Calculated properties

NbTiS4 [P-1] by vdW-DF → average volume per atom 21 Å³ per atom
NbTa$_{2}$W$_{3}$ [Cmmm] by HSE06 → average volume per atom 17 Å³ per atom